Calculated properties

When Sr6Ca2CuCo7O24 (P1) is calculated with r2SCAN+U, the nearest neighbours (Co–O) is 1.78 Å, the nearest neighbours (Cu–O) is 1.96 Å, the nearest neighbours (Ca–O) is 2.41 Å and the nearest neighbours (Sr–O) is 2.50 Å.
We ran DFT (r2SCAN) on CaPdAs2 (Cmcm) and found that its colour CIELAB (L*) is 71, its colour CIELAB (a*) is 0.00, its colour CIELAB (b*) is -6 and its colour CIELAB (C*) is 6.
When BaSr2In4 (Immm) is calculated with DFT (r2SCAN), the elastic constant (C44) is 29.1 GPa, the elastic constant (C55) is 17.3 GPa and the elastic constant (C66) is 29.2 GPa.
We ran DFT (r2SCAN) on Y8CSe3S4 (R-3m) and found that its resistivity times mean free path along worst axis is 24.0 ×10⁻¹⁶ Ω m².
We ran DFT (r2SCAN) on PbNbF6 (C2/m) and found that its mean electron mass is 8.30 electron masses.
When thallium nitrite (P3121) is calculated with DFT (r2SCAN), the electron density of states mass is 1.2 m_e, the effective density of conduction states at 300 K is 3.2e+19 per cm³, the distance to the next conduction band is 0.39 eV, the hole mass is 2.9 m_e, the hole density of states mass is 7.5 m_e and the effective density of valence states at 300 K is 5.2e+20 per cm³.
We ran DFT (r2SCAN) on La2Cu5Ga (Cmcm) and found that its reflectance (450 nm) is 52 %, its reflectance (550 nm) is 53 %, its reflectance (633 nm) is 62 % and its reflectance (650 nm) is 64 %.
We ran DFT (r2SCAN) on LaMg4Ag5 (P4/mmm) and found that its states at the Fermi level per eV per atom of its element (La 5d) is 1.38, its states at the Fermi level per eV per atom of its element (La 4f) is 0.19 and its states at the Fermi level per eV per atom of its element (Ag 4d) is 0.036.
When K2PtO3 (P63/mcm) is calculated with DFT (r2SCAN), the cohesive energy with spin-orbit coupling is 3.81 eV/atom.
We ran r2SCAN+U on Cu2MgMn4(PO4)6 (P1) and found that its field gradient Vzz (Mg) is -2.10 ×10²¹ V/m², its field gradient's asymmetry (Mg) is 0.25, its quadrupole coupling size (Mg) is 10.1 MHz and its highest NQR line (Mg) is 3.00 MHz.
We ran DFT (r2SCAN) on Dy2CuGe6 (Amm2) and found that its resistivity times mean free path along worst axis is 36.8 ×10⁻¹⁶ Ω m².
We ran DFT (r2SCAN) on La3Ag5 (Fdd2) and found that its mean Bader charge (La) is 1.41 e and its mean Bader charge (Ag) is -0.85 e.
We ran r2SCAN+rVV10 on Gd(NH3)Br3 (P-1) and found that its computed band gap is 3.45 eV.
We ran r2SCAN+rVV10 on silicon telluride (P-31m) and found that its states at the Fermi level is 0.41 per eV per atom.
When C6H11Cl2N3O10 (P-1) is calculated with DFT (r2SCAN), the r2SCAN gap without the coupling is 3.52 eV.
When Sr6Ag5In (Immm) is calculated with DFT (r2SCAN), the absorption of a small sphere in water (400 to 700 nm) is 34 μm²/μm³ and the absorption of a small sphere in water (700 to 1350 nm) is 10 μm²/μm³.